{"compound": "monoclinic Ga2O3", "system": "Co incorporated on the Ga sublattice, octahedral Ga site, neutral", "method": "r2SCAN + T-matrix", "remark": "not checked against measurements", "frequency of the lowest phonon-scattering resonance, sharp or broad, determined from scattering phase shifts [THz]": 5.4}
{"compound": "zinc-blende InP", "space_group": "F-43m", "system": "Sc on In's site, neutral", "method": "r2SCAN + T-matrix", "remark": "not checked against measurements", "frequency of the lowest phonon-scattering resonance, sharp or broad, determined from scattering phase shifts [THz]": 2.9}
{"compound": "GaN", "system": "La incorporated on the Ga sublattice, neutral", "method": "HSE06 (partly with r2SCAN force constants) + T-matrix", "remark": "not checked against measurements; from a small supercell, whose images affect the defect strongly", "frequency of the lowest phonon-scattering resonance, sharp or broad, determined from scattering phase shifts [THz]": 2.6}
{"compound": "zinc-blende InAs", "space_group": "F-43m", "system": "Al on In's site, neutral", "method": "PBEsol (partly with r2SCAN force constants) + T-matrix", "remark": "not checked against measurements; the host's gap nearly or wholly closes in this functional", "frequency of the lowest phonon-scattering resonance, sharp or broad, determined from scattering phase shifts [THz]": 1.8}
{"compound": "ZnInGaO4", "space_group": "R3m, no. 160", "system": "Fe incorporated on the Ga sublattice, ordered model, charge +1, 4 unpaired electrons", "method": "PBEsol (partly with r2SCAN force constants) + T-matrix", "remark": "not checked against measurements; the defect's scattering is probably a little low; a charged defect's resonance can depend on the cell's size; leaves out scattering by the defect's spin or reorientation; the change in the bonds probably reaches beyond the atoms calculated; the real, disordered material conducts heat much less well", "frequency of the lowest phonon-scattering resonance, sharp or broad, determined from scattering phase shifts [THz]": 4.9}
{"compound": "Si", "system": "substitutional Tl dopant, charge -1", "method": "HSE06 (partly with r2SCAN force constants) + T-matrix", "remark": "not checked against measurements", "frequency of the lowest phonon-scattering resonance, sharp or broad, determined from scattering phase shifts [THz]": 1.8}
{"compound": "zinc-blende GaAs", "space_group": "F-43m", "system": "vacancy on As's site, charge +3", "method": "PBEsol (partly with r2SCAN force constants) + T-matrix", "remark": "not checked against measurements; the defect's scattering is probably a little low; a charged defect's resonance can depend on the cell's size; a lower structure may have been missed; this charge state may not be the stable one", "frequency of the lowest phonon-scattering resonance, sharp or broad, determined from scattering phase shifts [THz]": 3.2}
{"compound": "c-BN", "system": "Al interstitial, charge +3", "method": "HSE06 (partly with r2SCAN force constants) + T-matrix", "remark": "not checked against measurements; the defect's scattering is probably a little low; a charged defect's resonance can depend on the cell's size", "frequency of the lowest phonon-scattering resonance, sharp or broad, determined from scattering phase shifts [THz]": 11}
{"compound": "4H-SiC", "space_group": "P63mc, no. 186", "system": "W incorporated on the Si sublattice, 4H polytype, quasi-cubic (k) Si site, charge +1, 1 unpaired electron", "method": "PBEsol (partly with r2SCAN force constants) + T-matrix", "remark": "not checked against measurements; the defect's scattering is probably a little low; a charged defect's resonance can depend on the cell's size; leaves out scattering by the defect's spin or reorientation; rough, as its electronic state depends on the k-points; the force constants are rough; sensitive to a small gap between the defect's levels", "frequency of the lowest phonon-scattering resonance, sharp or broad, determined from scattering phase shifts [THz]": 1.9}
{"compound": "bixbyite In2O3", "space_group": "Ia-3, no. 206", "system": "Cu incorporated on the In sublattice, S6-symmetric In site, neutral, 2 unpaired electrons", "method": "r2SCAN + T-matrix", "remark": "not checked against measurements; leaves out scattering by the defect's spin or reorientation", "frequency of the lowest phonon-scattering resonance, sharp or broad, determined from scattering phase shifts [THz]": 4.1}
{"compound": "InN", "system": "Mo incorporated on the In sublattice, charge +3", "method": "r2SCAN + T-matrix", "remark": "not checked against measurements; the defect's scattering is probably a little low; a charged defect's resonance can depend on the cell's size; the change in the bonds probably reaches beyond the atoms calculated", "frequency of the lowest phonon-scattering resonance, sharp or broad, determined from scattering phase shifts [THz]": 5.6}
{"compound": "MgO", "system": "Au incorporated on the Mg sublattice, charge +1, 2 unpaired electrons", "method": "r2SCAN + T-matrix", "remark": "not checked against measurements; the defect's scattering is probably a little low; a charged defect's resonance can depend on the cell's size; leaves out scattering by the defect's spin or reorientation", "frequency of the lowest phonon-scattering resonance, sharp or broad, determined from scattering phase shifts [THz]": 3.8}
{"compound": "zincblende Ge0.5Si0.5", "system": "Cr interstitial, ordered model, charge +1, 5 unpaired electrons", "method": "r2SCAN + T-matrix", "remark": "not checked against measurements; leaves out scattering by the defect's spin or reorientation; the real, disordered material conducts heat much less well", "frequency of the lowest phonon-scattering resonance, sharp or broad, determined from scattering phase shifts [THz]": 4.7}
{"compound": "ZnO", "system": "Pt incorporated on the Zn sublattice, neutral, 2 unpaired electrons, Pt relaxed off the site", "method": "r2SCAN + T-matrix", "remark": "not checked against measurements; leaves out scattering by the defect's spin or reorientation; rough, as an atom is too loosely held to be harmonic", "frequency of the lowest phonon-scattering resonance, sharp or broad, determined from scattering phase shifts [THz]": 0.68}
{"compound": "baddeleyite-type HfO2", "system": "H incorporated on the O sublattice, threefold O site, charge -1, H relaxed off the site", "method": "HSE06 (partly with r2SCAN force constants) + T-matrix", "remark": "not checked against measurements; the defect's scattering is probably a little low; a charged defect's resonance can depend on the cell's size; the change in the bonds probably reaches beyond the atoms calculated; the host's anharmonic force constants fit less well than usual; rough, as an atom is too loosely held to be harmonic", "frequency of the lowest phonon-scattering resonance, sharp or broad, determined from scattering phase shifts [THz]": 2.2}
{"compound": "AlAs", "system": "Cl incorporated on the As sublattice, charge +2", "method": "r2SCAN + T-matrix", "remark": "not checked against measurements; the defect's scattering is probably a little low; a charged defect's resonance can depend on the cell's size; rough, as an atom is too loosely held to be harmonic", "frequency of the lowest phonon-scattering resonance, sharp or broad, determined from scattering phase shifts [THz]": 0.21}